First-principles data

We ran DFT (PBE) on a (11-20)-oriented As2Ga3P surface in P3m1, no. 156 (5.9 Å film) and found that its electron affinity is 4.74 eV.

We ran HSE06@PBE on a (010)-oriented surface of In2AlP3 (indium aluminum phosphide) in Cc, no. 9 (3.5 Å film) and found that its electron affinity is 3.09 eV.

When a two-dimensional structure of GeSb4Se8Sn in C2/m, no. 12 (1 layer) is calculated with HSE06 hybrid DFT, the electron affinity is 4.85 eV.

We ran HSE06 hybrid DFT on a (10-11)-oriented surface of titanium dioxide (TiO2) in P3_121, no. 152 (3.9 Å film) and found that its electron affinity is 4.40 eV. Measurements on TiO2 (phase not stated) find an electron affinity of 4.1 eV (from conduction band minimum versus vacuum).